{"compound": "perovskite SrTiO3 supercell of 4 formula units with 1 Ti vacancy and 2 O vacancies", "system": "lowest-energy configuration found, zero stress", "method": "r2SCAN+rVV10", "remark": "not checked against measurements", "energy relative to 0.75 perovskite SrTiO3 + 0.25 rock-salt SrO [meV per formula unit]": 653.8}